Calculated properties

Q: What does DFT (PBE) give for GeSi<sub>5</sub>P<sub>2</sub>N<sub>6</sub> (Pm, #6)?
A: The mean N–neighbor distance (3 nearest neighbors) is 1.778 angstrom and the mean P–neighbor distance (3 nearest neighbors) is 2.235 angstrom.